Calculated properties

crystal & space group & case & lab value & theory & remark & net magnetic moment μ [μB per atom] \\
\hline
RuNiF₆ & P312 & uniaxially strained by -1% along [11̄00] & - & HSE06 & - & 0.50 \\
Cu₃Ti₂ & I4/mmm & +1% biaxial strain parallel to (001), zero out-of-plane strain & - & HISS & doubtful: the k-mesh, or the interpolation on it, may be too coarse & 0.40 \\
CsCl-type uranium antimonide & - & - & - & r2SCAN & - & 1.51 \\
W₂ZnNd₂Pb₂O₁₂ & R3̄ & - & - & PBEsol & - & 0.32 \\
CoCrCaC₂ & I4̄m2 & parallel magnetic moments & - & r2SCAN-L & doubtful & 0.21 \\
ZnPt₂Co & P4mm & - & - & PBEsol & - & 0.46 \\
CoAg3 & Pm-3m & - & - & AM05 & doubtful & 0.33 \\
V4CdO10 & Amm2 & -0.75% uniaxial strain along [001] & - & HSE12 & - & 0.13 \\
VCaRbI₂Cl₄ & C2 & alternating spin-up and spin-down (110) planes & - & r2SCAN & - & 0.00 \\
Pt₂Ni₃Co₃ & Pmmm & - & - & r2SCAN & - & 1.11 \\
Pb₃Co₂ & P3̄m1 & - & - & r2SCAN & - & 0.53 \\
Rh₂NpGe₂ & I4/mmm & uniaxially strained by +4.5% along [001] & - & r2SCAN & - & 0.88 \\
CsVCl₃ (cesium vanadium trichloride) & P6₃/mmc & +1.5% biaxial strain parallel to (0001), zero out-of-plane strain & - & HSE06 & doubtful: the run may have ended in a false, metastable or unconverged electronic or spin state & 0.50 \\
layered LiCrO2 & R-3m & spins alternating (11-20) planes & - & PBEsol+U & - & 0.00 \\
Co₃RuGe₃Si & R3 & - & - & PBEsol & - & 0.11 \\
Cu3As2O8 & P-1 & - & - & HSE06 & not the ground state & 0.23 \\
Ni₆FeCo₂ & C2/m & - & - & r2SCAN+rVV10 & - & 1.21 \\
CeSF (cerium fluorosulfide) & P6₃/mmc & - & - & PBEsol & - & 0.33 \\
CoTa & Pm3̄m & -3% biaxial strain parallel to (001), zero out-of-plane strain & - & HSE06 & not the ground state & 0.95 \\
BaPrAlO4 & I4mm & - & - & r2SCAN & doubtful: the cell isn't fully relaxed & 0.29 \\
Co₇Ti & P6̄m2 & (0001) in-plane biaxial strain of -1.5% & - & r2SCAN & doubtful & 1.22 \\
orthorhombic YbFeO3 & Pnma & - & saturation moment per atom 0.009 μB (orthoferrite, in a saturating field, weak ferromagnetic moment of canted antiferromagnet) & HSE06 & - & 1.20 \\
GdCsSeS & P2/m & - & - & r2SCAN & - & 1.75 \\
IrCs₂Cl₂Br₄ & I4/mmm & - & - & v2-sregTM & - & 0.11 \\
Ni₁₂Fe₃Mn & P4/mmm & - & - & HSE06 & - & 1.48 \\
CrGeAl₂ & I4/mmm & sheared by +1.8% between the [100] and [001] axes & - & r2SCAN & - & 0.00 \\
TiHfBr₆ & P3̄1m & (112̄0) in-plane biaxial strain of +3% & - & r2SCAN+D3(BJ) & doubtful: the run may have ended in a false, metastable or unconverged electronic or spin state & 0.14 \\
CdCoMnSi & P4mm & +3.6% biaxial strain parallel to (100), zero out-of-plane strain & - & PBEsol & - & 0.66 \\
Fe₃N₂ & I4/mmm & alternating spin-up and spin-down (110) planes & - & MS-B86bl & - & 0.00 \\
Pd₃Pt₂Fe₃ & P4̄m2 & constrained to the Fe₃Pt₂Ni₃ lattice & - & WC & - & 1.24 \\
Zn₂CoMn & I4/mmm & - & - & LDA & - & 1.00 \\
Co₆FeMn & Pmmm & - & - & PBEsol & doubtful & 0.98 \\